Computed values

ωB97M-V//ωB97X-D3(BJ) gives the gas-phase dissociation Ti(SiMe3)Cl3⁺ (rearranged) → TiCl3⁺ + SiMe3 (remark: not checked against measurements) a dissociation energy at 0 K of 4.33 eV.

ωB97M-V//ωB97X-D3(BJ) gives the gas-phase dissociation HfCl(OH)⁻ → Hf(OH)⁻ + Cl (remark: not checked against measurements; an electronic state is unsure) a dissociation energy at 0 K of 6.05 eV.

ωB97M-V//ωB97X-D3(BJ) predicts that F atom loss from gas-phase CHF2CF2⁻ to give CHF2CF⁻ (parent molecule: 1,1,2,2-tetrafluoroethyl radical) (remark: not checked against measurements) has a dissociation energy at 0 K of 4.92 eV.

ωB97M-V//ωB97X-D3(BJ) gives the gas-phase dissociation MoOI2⁺ → MoI2⁺ + O (remark: not checked against measurements) a dissociation energy at 0 K of 5.90 eV.

ωB97M-V//ωB97X-D3(BJ) predicts that the gas-phase dissociation ZrCl4(py)⁺ → ZrCl4⁺ + pyridine (py: pyridine) (remark: not checked against measurements) has a dissociation energy at 0 K of 2.75 eV.

ωB97M-V//ωB97X-D3(BJ) predicts that the gas-phase dissociation ZnMePh⁺ → ZnPh + CH3⁺ (remark: not checked against measurements) has a dissociation energy at 0 K of 4.32 eV.

ωB97M-V//ωB97X-D3(BJ) gives the gas-phase dissociation 2-C4F8⁺ → CF3CFCF + CF3⁺ (parent molecule: (E)-octafluoro-2-butene) (remark: not checked against measurements) a dissociation energy at 0 K of 2.72 eV.

ωB97M-V//ωB97X-D3(BJ) gives the gas-phase dissociation SiH2FBr⁻ → SiH2Br⁻ + F (remark: not checked against measurements) a dissociation energy at 0 K of 4.53 eV.

ωB97M-V//ωB97X-D3(BJ) predicts that the gas-phase dissociation MoSF⁺ → MoS⁺ + F (remark: not checked against measurements) has a dissociation energy at 0 K of 4.57 eV.

ωB97M-V//ωB97X-D3(BJ) gives Cl⁻ formation from gas-phase AlCl3(NH3)⁻ by neutral loss of AlCl2(NH3) (remark: not checked against measurements) a dissociation energy at 0 K of 2.09 eV.

ωB97M-V//ωB97X-D3(BJ) gives the gas-phase dissociation SnH(NMe2)2⁻ → Sn(NMe2)2 + H⁻ (remark: not checked against measurements) a dissociation energy at 0 K of 2.48 eV.

ωB97M-V//ωB97X-D3(BJ) gives the reaction RhCl(CO)3⁺(g) → Rh(CO)3⁺(g) + Cl(g) (remark: not checked against measurements) a dissociation energy at 0 K of 2.04 eV.

ωB97M-V//ωB97X-D3(BJ) predicts that the breakup of the free RuCl3(OH)⁻ ion into separated RuCl3 and OH⁻ fragments (remark: not checked against measurements) has a dissociation energy at 0 K of 4.84 eV.

ωB97M-V//ωB97X-D3(BJ) gives the gas-phase dissociation TiCpH2⁺ (rearranged) → TiH2⁺ (rearranged) + Cp (remark: not checked against measurements; unsure, as CCSD(T) disagrees) a dissociation energy at 0 K of 4.58 eV.

ωB97M-V//ωB97X-D3(BJ) predicts that the gas-phase dissociation SiMe3(tBu)⁺ → SiMe2(tBu)⁺ + CH3 (remark: not checked against measurements) has a dissociation energy at 0 K of 1.69 eV.

ωB97M-V//ωB97X-D3(BJ) predicts that F atom loss from gas-phase WF2⁻ to give WF⁻ (remark: not checked against measurements; a ground state's spin is unsure) has a dissociation energy at 0 K of 6.20 eV.